Simulation summary

At the a mean-field microkinetic model on RPBE//rev-vdW-DF2 (worse than guessing on published processes) level, the CoSi<sub>2</sub> film grown by thermal ALD from sequential Co(CO)<sub>3</sub>(NO) and SiH<sub>4</sub> exposures, in that order, on Si-terminated CoSi<sub>2</sub>(111) (doses: 10 Pa for 2 s then 100 Pa for 10 s, with 5 s purges) (remark: this model missed its lab check; the model has no sink for the precursor's carbon, so any that stays limits growth; saturation is unsure, as dense layers rebuild the surface; no growth of CoSi2; that may be false, as this functional puts deposition too far uphill) shows a net growth per cycle (GPC) of Co at 200 °C of 0.00 atoms/nm², a net growth per cycle (GPC) of Si at 200 °C of 0.00 atoms/nm², a net growth per cycle (GPC) of Co at 300 °C of 0.00 atoms/nm², a net growth per cycle (GPC) of Si at 300 °C of 0.00 atoms/nm², a net growth per cycle (GPC) of Co at 400 °C of 0.00 atoms/nm² and a net growth per cycle (GPC) of Si at 400 °C of 0.00 atoms/nm².
According to a mean-field microkinetic model on rev-vdW-DF2 (worse than guessing on published processes), thermal ALD of CoSi on Co/Si-terminated CoSi(100) from Co(acac)3, then Si2Cl6, then H2 (doses: 10 Pa for 2 s then 100 Pa for 10 s then 100 Pa for 10 s, with 5 s purges, acac: acetylacetonate) (remark: this model missed its lab check; the model has no sink for the precursor's carbon, so any that stays limits growth; some by-products' volatility is assumed; no growth of CoSi, with solid SiO2 favoured; that may be false, as this functional puts deposition too far uphill; not yet steady) has a net growth per cycle (GPC) of Co at 100 °C of 0.0081 atoms/nm² and a net growth per cycle (GPC) of Si at 100 °C of 0.0084 atoms/nm².